DFT results

We ran GW (G0W0@PBE) on NaBr3 [P-1] and found that its calculated electronic band gap is 4.14 eV. We ran r²SCAN on Br3Cl2ILi6 [P1] and found that its average distance from Br to its 4 nearest neighbors is 2.539 Å.